DFT results

La₂Sb [P4/nmm, no. 129], (1 0 1) face, 16.4 Å thick
functional: DFT (r2SCAN)
mean distance to the nearest neighbour: 3.299 Å
distance between the film's outermost nuclei: 14.79 Å
shortest distance between two atoms: 3.172 Å

GaMn₂Mo [P4/mmm, no. 123], (1 1 0) face, 6.3 Å thick
functional: DFT (PBEsol)
remark: doubtful
work function: 4.76 eV

Mo₃NbW [I4mm, no. 107]
functional: vdW-DF2
remark: doubtful: it includes the strain energy of another functional's geometry
energy of formation: 0.00 eV per atom

AgCl₃Na₂ [I4/mmm, no. 139], (1 0 0) face, 7.8 Å thick
functional: N12-SX
remark: doubtful: it includes the strain energy of another functional's geometry
surface energy: 0.29 J/m²

BiInO₂ [P6₃/mmc, no. 194], (101̄0) face, 14.5 Å thick
functional: HISS
remark: doubtful: it includes the strain energy of another functional's geometry
surface energy: 0.65 J/m²

Cd₃Se₄Sn [I4̄2m, no. 121], (1 0 0) face, 15.6 Å thick
functional: r²SCAN+D3(BJ)
calculated smallest direct gap: 0.231 eV

Nb3MoCo8 [P3m1], Cu substituting for Co (site 4 of 4), 12.5% Cu
functional: PBEsol+DMFT
largest lasting moment of a d shell in the paramagnet: 0.477 μB
largest instantaneous moment of a d shell: 1.831 μB

HfV5 [P2/m]
functional: DFT (r2SCAN)
volume: 14.7 Å³ per atom

Br₂ClCs₂IPt [Pm, no. 6]
functional: DFT (r2SCAN)
volume: 42.6 Å³ per atom

S₇SeSn₂Zr₂ [Pm, no. 6], 2D form, 1L
functional: HSE06+D3
calculated smallest direct gap: 1.262 eV

Ti4WRu3 [P4/mmm], (110) surface, 4.3 Å film
functional: DFT (r2SCAN)
density of states within about 0.2 eV of the Fermi level: 0.882 states/eV per atom

FeGaPt₃ [C2/c, no. 15], (1 0 0) face, 8.7 Å thick
functional: hybrid DFT (HSE06)
calculated band gap: 0.00 eV

Al₃PtY₄ [Pmm2, no. 25], iridium at the platinum position (IrPt), site fraction 1/4
functional: r²SCAN+SOC
substitution energy: 0.78 eV

Ag₂Au₈Sc, film, in (100) orientation,, film thickness ~14 Å, plane indexed on the ordered lattice, Cu replacing the outermost Ag atoms
functional: DFT (PBEsol)
work function: 4.72 eV

AsFSrZn, film, in (100) orientation,, approximately 8 Å thick, with Bi on the outermost As sites
functional: AM05
electron affinity: 2.27 eV

IrTaZn₂ [I4̄m2, no. 119], neutral tantalum-on-iridium antisite (TaIr), calculated in a cell of 32 atoms
functional: hybrid DFT (HSE06)
calculated gap between filled and empty levels: 0.000 eV